When a Mg_Si-H_i pair in alpha-quartz silicon dioxide (net spin 1 μB at charge -2 and 0 μB at charge -3) is calculated with HSE (remark: one charge is never the lowest (negative U); the pair isn't bound at some charges; an unsure charge correction; one vibration describes it poorly; such values missed their lab check), the S_HR in charge state -2, from the geometry of charge state -3 is 81, the effective phonon energy ħΩ in charge state -2, along the -2/-3 configuration coordinate is 33 meV, the S_HR in charge state -3, from the geometry of charge state -2 is 47, the effective phonon energy ħΩ in charge state -3, along the -2/-3 configuration coordinate is 64 meV and the free-to-bound emission linewidth at 0 K (hole capture in charge state -3) is 0.58 eV. We ran HISS on interstitial H next to interstitial N in monoclinic HfO2 [P21/c] (net spin 0 μB at charge +2 and 1 μB at charge +1, in a metastable form at charge +2) (remark: one charge is never the lowest (negative U); one vibration describes it poorly; such values missed their lab check) and found that its S_HR in charge state +2, from the geometry of charge state +1 is 54, its effective phonon energy ħΩ in charge state +2, along the +2/+1 configuration coordinate is 52 meV and its effective phonon energy ħΩ in charge state +1, along the +2/+1 configuration coordinate is 39 meV.